Computed values

According to r2SCAN+rVV10, the (001) surface of barium strontium carbide BaSrC3 [No. 8] (remark: may be polar) has a surface formation energy of 0.71 J m⁻².

At the DFT-r2SCAN level, Be6BCl3F12(0001) [No. 160] shows a surface formation energy of 0.48 J m⁻².

According to DFT-r2SCAN, the (151) surface of terbium cobalt germanide TbCoGe2 [No. 63] (spin polarisation off) has a surface formation energy of 1.40 J m⁻².

At the DFT-r2SCAN level, the (112) surface of lithium molybdenum boride LiMo3B8 [No. 12] shows a surface formation energy of 1.82 J m⁻².

At the DFT-r2SCAN level, LaThB4C2(11-26) [No. 166] shows a surface formation energy of 1.51 J m⁻².

According to r2SCAN+rVV10, the (321) surface of gallium bismuth antimonide Ga15BiSb16 [No. 217] (remark: perhaps lowered by a distortion) has a surface formation energy of 0.71 J m⁻².

At the DFT-r2SCAN level, the (110) surface of Nb-Fe-Ni-Ga compound NbFe2Ni8Ga5 [No. 123] shows a surface formation energy of 1.61 J m⁻².

At the DFT-r2SCAN level, Cd2SnGeP4(211) [No. 82] shows a surface formation energy of 0.75 J m⁻².

At the DFT-r2SCAN level, the (110) surface of Sr4O3(O2) [P4/mmm] shows a surface formation energy of 0.63 J m⁻².

At the DFT-r2SCAN level, the (001) surface of CaBiZnVO6 [P21/m] shows a surface formation energy of 0.64 J m⁻².

At the DFT-r2SCAN level, the (211) surface of Rh7Sn [Fm-3m] shows a surface formation energy of 2.20 J m⁻².

At the r2SCAN+U+rVV10 level, α-copper metavanadate(01-1) shows a surface formation energy of 0.86 J m⁻².

According to DFT-r2SCAN, the (30-1) surface of Ti-Al compound Ti3Al7 [No. 12] has a surface formation energy of 1.77 J m⁻².

According to DFT-r2SCAN, the (110) surface of nickel gallium nitride Ni3GaN [No. 221] (spin polarisation off) has a surface formation energy of 1.50 J m⁻².

According to DFT-r2SCAN, the (20-1) surface of CaSi4O9 [C2] has a surface formation energy of 1.42 J m⁻².

According to DFT-r2SCAN, the (100) surface of Mn-Hf-Al compound Mn2HfAl [No. 225] has a surface formation energy of 1.71 J m⁻².

According to DFT-r2SCAN, MgTi4C2N3(02-27) [No. 156] has a surface formation energy of 1.55 J m⁻².

According to DFT-r2SCAN, Ti4WC4N(10-11) [No. 194] has a surface formation energy of 2.62 J m⁻².

At the DFT-r2SCAN level, the (11-23) surface of yttrium molybdenum nitride Y2Mo3N6 [No. 193] shows a surface formation energy of 2.03 J m⁻².

At the r2SCAN+U level, NiAl4GeO9(110) [No. 9] (remark: may be polar) shows a surface formation energy of 1.96 J m⁻².

According to r2SCAN+U+rVV10, VBO4(100) [No. 82] has a surface formation energy of 0.38 J m⁻².

According to DFT-r2SCAN, Ni3IrAs4Se4(100) [No. 1] has a surface formation energy of 0.49 J m⁻².

According to DFT-r2SCAN, the (01-12) surface of Co3Ge2 [R-3m] has a surface formation energy of 1.43 J m⁻².

At the DFT-r2SCAN level, the (310) surface of strontium silver oxide SrAg2O4 [No. 131] shows a surface formation energy of 0.76 J m⁻².